Calculated properties

- Y3Ni2Ag3 (space group P-62m), +1% biaxial strain in the (0001) plane: PET-OMAD-S (machine-learned potential) volume 19.7 Å³ per atom
- strontium aluminum sulfide SrAl₂S₄ (space group I422): DFT (PBEsol) lowest optical phonon at the zone centre (negative if imaginary) 60.92 cm⁻¹